Calculated properties

compound; space group; functional; barium 5p occupation number per atom; occupied Ba 5p band center relative to the valence band maximum [eV]; chromium 3d occupation number per atom; occupied Cr 3d band center relative to the valence band maximum [eV]; nitrogen 2p occupation number per atom; occupied N 2p band center relative to the valence band maximum [eV]
Ba₂CaCrN₄; Pmmn; r²SCAN; 5.9; -12.31; 4.3; -3.47; 4.3; -2.25